{"formula": "LaTlSi₂O₆", "sg": "C2/c, #15", "case": "(1 1 -1) facet", "xc": "DFT (r2SCAN)", "ionization potential [eV]": 5.67}
{"formula": "Mo₆Mg₂GdLiO₁₆", "sg": "P3m1, #156", "xc": "r2SCAN+U", "volume per atom [Å^3/atom]": 11.6}